Computed values

formula, system, functional, remark, activation energy of the vacancy hop relative to Ir's own (barrier difference less binding) [eV]
Ge_Ir in a-Ir45Ta55, averaged over sites, PBEsol on r2SCAN geometries, the same calculation in r2SCAN missed its lab check; a learned potential made the glass; only 2 sites gave a value; sites were chosen for an easy hop of the host's atom, -0.59